DFT results

## a-Al2O3 (7.2 F/nm²), etch step *AlF2 + HF(g) → *AlF2-F + H (on 1 O) (HF splitting its H-F bond), at a site with one Al that starts bonded to F at 1.65, F at 1.72, O at 1.79 and O at 1.82 Å, 1.11 nm² cell
r2SCAN+rVV10 results
remark: not checked against measurements; one patch of a glass that a learned potential made; one site of one small amorphous model; other bonds change too; the surface is metastable, as it has a lower form
ΔE of the same dissociation, separated reactants to lowest-energy product found, bonding not necessarily as in the equation: -2.09 eV

## 4H-silicon carbide, B on the Si site complexed with B on the Si site, 4H polytype, charge 0, C1 symmetry, local vibrational mode: the 4th highest of 4, mostly of atoms other than the defect's B and B, in a phonon gap
r2SCAN results
remark: its lab check passed, but had no case like this
isotopic shift of the harmonic frequency on replacing both ¹¹B atoms of the defect with ¹⁰B: 2.5 cm⁻¹

## monoclinic HfO2(-111) after fluorination to a coverage of 18.3 F/nm², one impact of a neutral 75 eV Ar atom, incident along the normal, aimed at a point 0.1 Å from the middle of the widest gap between the top atoms, on a line that passes 1.73 Å from F 1.0 Å above the top and 1.85 Å from F 0.3 Å above the top, slab at 0 K
PBEsol on r2SCAN geometries results
remark: not checked against measurements; an atom too slow to escape was removed all the same; one trajectory, not a mean
reaction energy for initial slab + free projectile → relaxed slab + outgoing species at rest: 9.50 eV

## amorphous In-Zn oxide (In:Zn = 5:1), O atom (bonded to 4 In; 2.89 Å from the defect) at interstitial H (charge -1; as H on metal; nearest metals In at 1.7 Å, In at 2.5 Å, In at 3.1 Å, In at 3.3 Å and In at 3.4 Å)
r2SCAN results
remark: not checked against measurements; a learned potential made the glass; usually not the lowest form at this charge; includes a lasting rearrangement of the glass; without the cell's charged background, about 0.2 eV higher per unit of positive charge; with the core hole its sign may differ
initial-state O 1s core-level shift (CLS) from the mean O binding energy in the defect-free film: -0.11 eV
O 1s binding energy shift in the initial-state approximation, relative to the same atom without the defect: -0.25 eV

## adsorbed Ni(CH2CHCH2)2 splitting into adsorbed Ni(CH2CHCH2) and adsorbed CH2CHCH2 on the Si-terminated (111) facet of NiSi2, precovered with 5.2 CH2CHCH2 nm⁻², 1.15 nm² cell
rev-vdW-DF2 results
remark: the layer has a lower arrangement that the search missed; the layer rearranges into a higher form than its reference, and a lower one may exist; the search may have missed a lower arrangement of the layer
length of the breaking Ni-C bond in the transition state: 3.05 Å
modulus of the imaginary harmonic frequency of the transition structure on a rigid slab: 46 cm⁻¹
Q_ads^TS (Bader, net): -1.20 e
ZPE correction to E_a,fwd: 0.05 eV

## interstitial H near the interface of SiO2 on Si(001) (model 2), 7.0 Å into the Si from interface 2, bonded to 2 Si at charge +1, bonded to 1 Si at charge -1
HSE06 results
remark: one site in one model; a metastable level; its depth differs with its charge; this method missed its lab check; includes rebonding
charge transition level above the Si VBM for -1 → 0, at the fixed geometry of the initial charge state: 0.35 eV
reorganization energy in the final charge state, q = -1 → 0: 0.33 eV
total mass-weighted displacement, 0/-1: 5.0 amu^½ Å

## Si0.5Ge0.5(100) bearing OH at the Si end and H at the Ge end of each dimer, zigzagging along the dimer row, band of the symmetric Si-C stretch of CH3 bonded to Si (mixed with the symmetric Si-O stretch of O bonded to two Si; the lower in wavenumber of 2 such; one mode per cell) at the reacting site after the step O-H* + SiMe3(NMe2) → O-SiMe3* + HNMe2, 1.2 nm² cell
r2SCAN+rVV10 results
remark: not checked against measurements; one random arrangement of the alloy; the product may have lower forms
infrared band strength per cell for out-of-plane polarisation: 0.4 km/mol

## hydroxylated α-cristobalite SiO2(101) (single silanols, 4.9 OH/nm²), reaction O-H* + SiH3(NEt2) → O-SiH3* + HNEt2 (first ligand exchange), 1.63 nm² cell
transition-state theory on r2SCAN+rVV10 results
remark: this method missed its lab check on barriers
log10(k/s⁻¹) from the adsorbed state at 100 °C: 7.3
log10(k/s⁻¹) from the adsorbed state at 200 °C: 8.3
log10(k/s⁻¹) from the adsorbed state at 300 °C: 8.9
log10(k/s⁻¹) from the adsorbed state at 400 °C: 9.4

## amorphous In-Zn oxide (In:Zn = 1:5), O atom (of a hydroxyl; neighbours Zn at 1.98 Å (which has 4 O), Zn at 2.00 Å (4 O), Zn at 2.13 Å (4 O); H at 0.968 Å; 0.97 Å from the defect) at interstitial H (charge +1; as a hydroxyl; nearest metals Zn at 2.5 Å, Zn at 2.5 Å, Zn at 2.6 Å, Zn at 2.7 Å and Zn at 2.8 Å), 1 eV broadening, energy scale calibrated to ZnO's measured peak
r2SCAN with a full core hole results
remark: not checked against measurements; a learned potential made the glass; includes a lasting rearrangement of the glass
O K-edge σ_abs at peak 1 of 3: 1.33 Mb
maximum cross-section σ_max of O K-edge absorption peak 2 of 3: 1.00 Mb
O K-edge XANES intensity at the top of peak 3 of 3 (as a cross section): 0.54 Mb

## amorphous Ga-Zn-O with Ga:Zn = 1:2, O atom (bonded to 2 Ga and 1 Zn; 3.69 Å from the defect) at interstitial H (charge -1; as a hydroxyl; nearest metals Ga at 2.3 Å, Ga at 2.5 Å, Ga at 2.5 Å, Zn at 3.0 Å and Zn at 3.5 Å)
r2SCAN results
remark: such values missed their lab check; a learned potential made the glass; metals trap two of the electrons, and in HSE06 such forms are almost never as stable as charge +1
nuclear quadrupole coupling constant C_Q of ¹⁷O: 5.86 MHz
quadrupolar asymmetry parameter η_Q: 0.27

## zirconium diboride (ZrB2) (space group P6/mmm), interstitial C (C_i) diffusion, on the way C takes a site of B and pushes that atom out
RPBE on rescaled r2SCAN geometries results
remark: not checked against measurements
3D migration energy barrier E_m without zero-point correction: 2.35 eV
activation energy for three-dimensional migration including r2SCAN zero-point energy: 2.29 eV

## ligand-exchange pathway from IrCl3 + SiH2I2 to IrCl2I + SiH2ClI in the gas phase
PW6B95-D3(BJ)//ωB97X-D3(BJ) results
remark: not checked against measurements; strong spin-orbit coupling is left out
activation enthalpy ΔH‡ at 298 K for the triplet pathway from isolated reactants: -54.2 kJ mol⁻¹

## WC (space group P-6m2), free-standing 3.03 nm thick (10-10) film, 24 atomic layers, unlike faces with the top one C-terminated
PBEsol on rescaled r2SCAN geometries results
remark: functionals differ widely on its moments
DOS at E_F: 0.236 states/(eV atom)

## amorphous mixed oxide of indium, gallium and zinc in the atomic proportions 5:1:6, In atom (with a share of the trapped electrons; neighbours O at 2.07, 2.12, 2.14 and 2.16 Å; nearest metal In at 3.02 Å; 1.91 Å from the defect) at an O vacancy (charge 0; the missing O was bonded to 2 In and 2 Zn; nearest metals In at 1.8 Å, In at 1.9 Å, Zn at 2.0 Å, Zn at 2.6 Å and Ga at 3.7 Å)
HSE06 ΔSCF on r2SCAN geometries results
remark: not checked against measurements; a learned potential made the glass
In 3d core-level binding energy shift relative to the In average in the defect-free film: 0.11 eV

## amorphous mixed oxide of indium, gallium and zinc in the atomic proportions 1:3:2, Ga atom (bonded to 4 O; to 5 O without the defect; 2.25 Å from the defect) at an O vacancy (charge 0; the missing O was bonded to 1 In, 2 Ga and 1 Zn; nearest metals In at 1.6 Å, Ga at 2.0 Å, Zn at 2.1 Å, Ga at 2.2 Å and Zn at 3.6 Å)
r2SCAN results
remark: such values missed their lab check; a learned potential made the glass
NQCC C_Q for Ga-71: 22.5 MHz
quadrupolar asymmetry parameter η_Q: 0.81

## amorphous mixed oxide of indium, gallium and zinc in the atomic proportions 3:2:1, O atom (bonded to 2 In, 1 Ga and 1 Zn at 1.87 to 2.23 Å), defect-free, quenched sample 5
HSE06 on r2SCAN geometries results
remark: such values missed their lab check; a learned potential made the glass
nuclear quadrupole coupling constant C_Q of ¹⁷O: -2.94 MHz